DFT results

crystal; symmetry; case; theory; remark; energy of substitution [eV]
strontium tantalum oxide (SrTa4O11); #182; Na_Ta (site 1 of 2), 1/8 substitution; r2SCAN+D3(BJ); -; 14.4
indium aluminum arsenide (InAl2As3); #9; Ti_Al (site 1 of 2), 1/12 substitution; PET-OMat-S (machine-learned potential); -; 0.6
calcium copper oxide (Ca2CuO3); #71; Al_Cu, 1/5 substitution; DFT-PBEsol; -; -3.4
Bi2S3O12; #15; Zn_Bi, 1/4 substitution; DFT-HSE06; -; 2.1
zirconium tantalum carbide (ZrTa4C5); #139; Ti_Ta (site 2 of 2), 1/20 substitution; MACE-MPA-0 (machine-learned potential); -; -0.8
La2Fe2GeSi; P4mm; Ga substituting for Si, 1 in 4; r2SCAN+SOC; -; 1.0
BaScB2O6; R-3; Si substituting for B, 1 in 8; DFT-PBEsol; -; -1.4
niobium vanadium sulfide (NbVS5); #11; Ta_V, 1/4 substitution; PET-OMat-S (machine-learned potential); doubtful: it includes the strain energy of another functional's geometry; -0.5
intermetallic La3Cu2Al3; #11; Pb_Al (9-fold site), 1/12 substitution; DFT (LDA); doubtful: it includes the strain energy of another functional's geometry; -0.3
BaGaP2O8; #147; Ge_P, 1/6 substitution; DFT-r2SCAN; -; 6.0
hexagonal Ta2N; #162; Cr_Ta, 1/18 substitution; PET-OMat-S (machine-learned potential); -; 1.4
zirconium silicide (Zr2Si); #140; Mn_Zr, 1/16 substitution; PET-OMat-S (machine-learned potential); -; 1.8
L12 Ni3Si; -; Ti_Ni, 1/24 substitution; DFT-PBEsol; -; 0.2
tantalum tungsten boride (Ta3W3B4); #8; Cl_B (site 1 of 3), 1/12 substitution; SevenNet-l3i5 (machine-learned potential); -; 3.8
intermetallic La5Rh2Au; #69; Ag_Rh, 1/8 substitution; DFT-HSE06; -; 1.6
LaRhPdGa2; I-4m2; Ge substituting for Ga, 1 in 10; DFT-PBEsol; -; -0.2
magnesium niobium oxide (Mg3Nb6O11); #164; Ga_Mg (4-fold site), 1/6 substitution; DFT-r2SCAN; -; 3.1
scandium manganese sulfide (Sc2MnS4); #12; Cu_Mn, 1/4 substitution; PET-OMat-S (machine-learned potential); -; 1.0
TiHf2TaSe8; P2/m; V substituting for Hf (site 1 of 2), 1 in 4; optB88-vdW; doubtful: it includes the strain energy of another functional's geometry; 2.1
ordered Si0.5Ge0.5; #59; Bi_Si, 1/16 substitution; PET-MAD-S 1.6 (machine-learned potential); -; 1.3
NaAg2BiBr6; R3; Ca substituting for Na, 1 in 4; r2SCAN+D3(BJ)-ATM; -; -0.5
intermetallic La2PtAl3; #166; Sn_Al, 1/12 substitution; DFT-r2SCAN; -; 0.0
Y2MnPt3Si4; P-4m2; Ni substituting for Mn, 1 in 4; DFT-PBEsol; doubtful: the cells may be in different spin or electronic states, so their differences needn't come from the stated change; -0.9
sodium scandium lead oxide (NaScPb2O6); #146; Bi_Pb (site 1 of 2), 1/6 substitution; PET-OMat-S (machine-learned potential); -; -0.5